compound & case & method & remark & result \\
\hline
isolated slab with 6 metal-atom layers built from bulk ferroelectric Pca21 HfO2 in the (001) orientation & slab at -1.5% equibiaxial strain, polar axis along [001], coverage of 1 OH⁻ (positive face) and 1 H⁺ (negative face) per 25 Å² & PBEsol on r2SCAN+rVV10 geometries & not checked against measurements; rough, as the bare film leaves this phase & energy change from the bare film (per pair of charges put on the faces, taking up H2O, negative if favorable) -0.713 eV \\
a free-standing (101) film of 8 cation layers cut from non-polar orthorhombic (Pbcn) ZrO2 & indexed on a 5.0 × 5.6 × 5.2 Å cell, with 3 H2O taken up on each face per 41 Å² cell & one-shot HSE06 on r2SCAN+rVV10 orbitals and geometries & the same calculation in r2SCAN+rVV10 missed its lab check; the Pbcn crystal isn't quite a minimum; rough, as the bare film leaves this phase & energy change from the bare film (per H2O taken up, negative if favorable) -0.938 eV \\